{"formula": "LiBr3·2H2O", "sg": "P1, #1", "xc": "r2SCAN+rVV10", "ε(0)": 6.8}
{"formula": "Cs8Hf4AsF21", "sg": "P3m1, #156", "xc": "DFT (r2SCAN)", "ε(0)": 9.2}
{"formula": "LiMgSCl", "sg": "Pmn2_1, #31", "xc": "DFT (r2SCAN)", "ε(0)": 5.5}
{"formula": "PbLaO2Cl", "sg": "I4mm, #107", "xc": "DFT (r2SCAN)", "ε(0)": 17.3}
{"formula": "VO2(OH) (metavanadic acid)", "sg": "Cc, #9", "xc": "r2SCAN+rVV10", "ε(0)": 28.6}
{"formula": "Ge2SiC3", "sg": "Cmc21", "xc": "DFT (r2SCAN)", "ε(0)": 10.4}
{"formula": "Ca2TiSi3O10", "sg": "P-1, #2", "xc": "DFT (r2SCAN)", "ε(0)": 12.9}
{"formula": "Li2GeO3 (lithium metagermanate)", "sg": "Pna2_1, #33", "xc": "DFT (r2SCAN)", "ε(0)": 6.3, "experiment": "Li2GeO3 (Cmc21): static permittivity 9.5 (single crystal, SAW substrate)"}